Computed values

1. YPt9Sb2 (P4/mmm): DFT-r2SCAN cell volume per atom 16.8 Å^3/atom
2. FeRhIr2 (P4/mmm): DFT-r2SCAN cell volume per atom 13.6 Å^3/atom
3. Ba8Si (I4/mmm): DFT-r2SCAN cell volume per atom 57.1 Å^3/atom
4. C20H34N6NiO4 (P-1): r²SCAN+rVV10 cell volume per atom 8.0 Å^3/atom
5. BaAuIn5 (P4/mmm): DFT-r2SCAN cell volume per atom 27.5 Å^3/atom
6. In5Bi (Cmmm): DFT-r2SCAN cell volume per atom 27.8 Å^3/atom
7. C12H16Cl2CuN8 (C2/c): r²SCAN+rVV10 cell volume per atom 10.1 Å^3/atom
8. CsLaTiS4 (P21/m): r²SCAN+rVV10 cell volume per atom 29.4 Å^3/atom
9. Cs3NaU2S6 (C2/m): r²SCAN+rVV10 cell volume per atom 29.5 Å^3/atom
10. La3Mn2Ga9 (Immm): DFT-r2SCAN cell volume per atom 19.9 Å^3/atom
11. Cs4PaO2(CO3)3 (C2/c): DFT-r2SCAN cell volume per atom 19.2 Å^3/atom
12. Cs8PaO6 (R-3): r²SCAN+rVV10 cell volume per atom 34.7 Å^3/atom